With r2SCAN+D3(BJ), we obtain for Hf₂IClBr₄ [Pm, No. 6] a mean distance from the Hf site to its 8 nearest neighbours of 2.784 Å.